Computed values

Calculations on SiH4 adsorbed at the bare (110) facet of InAs (coverage 0.64 per nm², intact) with r2SCAN+rVV10 yield a shortest bond from adsorbate H to surface In of 2.41 Å and a largest change in Si–H bond distance upon adsorption of 0.020 Å.